DFT results

| Crystal | Case | Theory | Remark | Lowest single-hop barrier (charge +1, F moves to another place) [eV] |
|---|---|---|---|---|
| F on O's site in amorphous InGaZnO4 (cooled at 3 K/ps) | mean over sites | DD-PBE0 | a learned potential made the glass; not checked against measurements; a lower hop is often missed; one hop doesn't show how mobile it is | 1.65 |